* aqueous [Zr(C6H4NO2)(OH)3(H2O)], distorted octahedral, singlet, ligand bound by 1 carboxyl O and 1 ring N; ligand, in any protonation state: picolinate: B3LYP-D4/C-PCM with no outer waters length of the O–H bond to the most positive H atom 0.971 angstrom, zero-point energy 401.5 kJ mol⁻¹, coordination number of the Zr center 6